Computed values

Compound & System & Theory & Remark & Isotropic ²⁹Si hyperfine parameter A_iso [MHz] & A_dip(²⁹Si) (A∥ = A_iso + 2A_dip) [MHz] \\
\hline
elemental silicon & Au on a lattice site, charge 0, spin 1/2, about C1 symmetry, nucleus: Si with 4 Si at 2.35 to 2.36 Å, 5.96 Å from the atom with the most spin & HSE06 & not the lowest state that a search found; the ground state is unsure; the isotropic part lacks core polarization & -16.4 & -3.56 \\